Ag(001) on top of NaCl(001) by r2SCAN+rVV10 with HSE06 band edges => φBn 2.62 eV [experiment: Ag on NaCl: Schottky barrier for electrons = 4.3 eV (single crystal, evaporated Ag on cleaved face, from threshold wavelength only, internal photoemission)]
PbZrO3(011) contacted by Ti(10-10) by r2SCAN+rVV10 with HSE06 band edges (remark: this method failed a lab check: a barrier's change between two metals on one substrate) => φBn 0.75 eV, φBp 2.79 eV
film of GdSi2 on GaN(10-10) by r2SCAN with HSE06 band edges (remark: this method failed its lab check; 4f levels left out) => φBn 0.97 eV, φBp 2.19 eV
Ni3Ge on GaAs(001) by r2SCAN with HSE06 band edges (remark: this method failed its lab check) => φBn 0.61 eV, φBp 0.61 eV